DFT results

crystal; symmetry; system; theory; remark; E_surf [J m-2]; measured
MoMnC; P2_1/c; (111) slab; r2SCAN; -; 2.68; -
Mg2Ni2H; Cmce; (110) surface, no spin; r2SCAN; -; 1.31; -
NaLiHgGe; P-1; (001) surface; r2SCAN+rVV10; -; 0.44; -
ZrTiCrMn3; P6_3mc; (10-12) slab; r2SCAN; -; 2.14; -
FeNi2Ge2; Cm; (001) slab; r2SCAN; -; 1.38; -
ScAu2In; Fm-3m; (110) slab; r2SCAN; -; 1.06; -
AgTeO3; R3; (2-1-13) slab; r2SCAN; perhaps lowered by a distortion; 0.22; -
MnSeO3 (manganese selenite); Pnma; (001) slab; r2SCAN+U; -; 0.30; -
Li2Mn2GeO5; Cmc21; (001) surface; r2SCAN; -; 0.45; -
Cs2RbK6P3; Pmmn; (310) slab; r2SCAN; -; 0.20; -
Be4VO5; P3m1; (11-22) slab; r2SCAN+U; -; 1.45; -
Pt12(BF4)(PO4)(SO4)10; P2; (001) slab; r2SCAN; may be polar; 0.59; -
Si3N4 (silicon nitride); Pnma; (100) slab; r2SCAN; -; 1.78; Si3N4 (phase not stated): mean surface energy 1.8 J/m² (clean powder)
strontianite (SrCO3); Pnma; (100) surface; r2SCAN; -; 0.59; -
SrAg2Se2; I4_1/amd; (001) slab; r2SCAN; -; 0.38; -
ε-iron monosilicide; P2_13; (110) slab; r2SCAN; -; 2.10; -
MgHfO3 (magnesium hafnate); R-3; (0001) slab; r2SCAN; -; 1.07; -
Ba6Ni3Sc2IrO18; R-3m; (01-12) slab; r2SCAN+U; -; 0.85; -
YCoAl4; Cmcm; (021) slab, non-spin-polarized; r2SCAN; -; 1.62; -
TiMoCo2Si2; I-42d; (100) surface, no spin; r2SCAN+rVV10; -; 3.13; -
NbPO5; C2; (111) surface; r2SCAN; -; 0.36; -
antipolar orthorhombic zirconium dioxide; -; (121) slab; r2SCAN; -; 1.26; ZrO2 (amorphous): mean surface energy 0.5 J/m² (surface in air, drop solution calorimetry)
Ca3(BO3)2 (calcium orthoborate); R-3c; (10-14) slab; r2SCAN; -; 0.83; -
Fe7Al; R-3m; (11-20) slab; r2SCAN; -; 2.40; -